Computed values

LDA predicts that a 5-layer stack of WS2 in AbA BcB CaC AcA BaB stacking (sites labeled bottom to top, uppercase for anions and lowercase for cations) (remark: not checked against measurements) has an average electrostatic potential at the atoms of layer 2 relative to those of layer 1 (layers numbered from the bottom) of -66.7 mV, an average electrostatic potential at the atoms of layer 3 relative to those of layer 2 (layers numbered from the bottom) of -78.4 mV, an average electrostatic potential at the atoms of layer 4 relative to those of layer 3 (layers numbered from the bottom) of 0.1 mV and an average electrostatic potential at the atoms of layer 5 relative to those of layer 4 (layers numbered from the bottom) of 66.5 mV.

HSE06 on r²SCAN+rVV10 geometries predicts that a 5-layer stack of WSe2 in AbA BcB AbA CaC AbA stacking (sites lettered from the bottom, anions in capitals) (remark: not checked against measurements) has an average electrostatic potential at the atoms of layer 2 relative to those of layer 1 (layers numbered from the bottom) of -36.0 mV, an average electrostatic potential at the atoms of layer 3 relative to those of layer 2 (layers numbered from the bottom) of 45.0 mV, an average electrostatic potential at the atoms of layer 4 relative to those of layer 3 (layers numbered from the bottom) of 44.9 mV and an average electrostatic potential at the atoms of layer 5 relative to those of layer 4 (layers numbered from the bottom) of -51.3 mV.

rev-vdW-DF2 with spin-orbit coupling predicts that AbA BaB AbA BaB AbA-stacked 5-layer MoS2 (sites labeled bottom to top, uppercase for anions and lowercase for cations) (remark: not checked against measurements) has an average electrostatic potential at the atoms of layer 2 relative to those of layer 1 (layers numbered from the bottom) of 8.6 mV, an average electrostatic potential at the atoms of layer 3 relative to those of layer 2 (layers numbered from the bottom) of 0.1 mV, an average electrostatic potential at the atoms of layer 4 relative to those of layer 3 (layers numbered from the bottom) of -0.1 mV and an average electrostatic potential at the atoms of layer 5 relative to those of layer 4 (layers numbered from the bottom) of -8.6 mV.